[RPA@r²SCAN] NaZnP [No. 187]: ΔE_f = -0.51 eV per atom
[DFT (r2SCAN)] ScAg3As2O8 [C2/m], at 2 GPa: lowest zone-center optical phonon frequency (negative if imaginary) = -32.36 cm⁻¹
[DFT (r2SCAN)] HfAu4Zn3 [P4/mmm]: calculated band-gap energy = 0.00 eV
[PET-OMat-S (machine-learned potential)] Rh10SnPb [No. 12], uniaxial [100] strain of -2%: V/N = 15.2 Å³/atom
[PET-OMat-S (machine-learned potential)] AlB3N3P [No. 8]: compression modulus = 160 GPa
[DFT (r2SCAN)] Au4Ag3 [No. 139]: lattice parameter along the a axis = 2.916 Å, cell length c = 28.67 Å, volumetric mass density = 15.14 g/cm3, average nearest-neighbor distance = 2.897 Å
[DFT (PBEsol)] CuTaO3 [No. 12]: V/N = 13.8 Å³/atom
[hybrid DFT (HSE06)] Pb2Ge2PAs3 [C2]: ΔE_f = 0.09 eV per atom